DFT results

InAl2As3 [Cc]
functional: PET-OMat-S (machine-learned potential)
Debye temperature derived from elastic moduli: 316.5 K

MnSc2Mg2S6 [C2/m]
functional: PBEsol
Debye temperature derived from elastic moduli: 455.0 K

ZnCdMg2Te4 [R3m]
functional: PBEsol
Debye temperature derived from elastic moduli: 180.8 K

InAlN2 [P4/mmm]
functional: HSE06
Debye temperature derived from elastic moduli: 704.4 K

Mg3CdTi4N8 [P1]
functional: PET-OMat-S+D3(BJ) (machine-learned potential)
Debye temperature derived from elastic moduli: 506.3 K

Zn2PbSnTe4 [P2/m]
functional: PET-OMAD-S (machine-learned potential)
Debye temperature derived from elastic moduli: 174.4 K

Cd5MgS2Se4 [Cm]
functional: PET-OMAD-S (machine-learned potential)
Debye temperature derived from elastic moduli: 194.7 K

Ca3SO5 [Imm2]
functional: PBEsol
Debye temperature derived from elastic moduli: 466.2 K